Computed values

r2SCAN run on Nb4FeSi [I422] finished: ρ × λ (worst axis) = 23.3 ×10⁻¹⁶ Ω m²
r2SCAN run on Zr6FeCo5 [Cmmm] finished: ρ × λ (worst axis) = 14.3 ×10⁻¹⁶ Ω m², current spin polarization = 36 %